LAK on r2SCAN geometries gives an O atom (bonded to 2 In, 1 Ga and 1 Zn; 2.61 Å from the defect) at interstitial H (charge -1; as H on metal; nearest metals In at 1.8 Å, Zn at 2.7 Å, Zn at 2.7 Å, Ga at 2.9 Å and Ga at 3.3 Å) in low-density non-crystalline InGaZnO₄ (mass density 5.24 g/cm³) (remark: such values missed their lab check; a learned potential made the glass; usually not the lowest form at this charge; the sign means little, as η is near 1) an oxygen-17 quadrupolar coupling C_Q of 2.28 MHz.